DFT results

Task: estimate the r2SCAN ΔSCF result for the Na_Cu-Zn_Cu associate in Cu2O (Pn-3m) (charge +1, atom: Na with 2 O at 2.11 to 2.12 Å, part of the defect) (remark: such values missed their lab check, which had only other elements).
Answer: core-level Na 1s binding-energy shift (relative to Na on Cu's site at charge 0) 0.56 eV, initial-state part of the Na 1s shift (relative to Na on Cu's site at charge 0) 0.54 eV and final-state (screening) part of the Na 1s shift (relative to Na on Cu's site at charge 0) 0.02 eV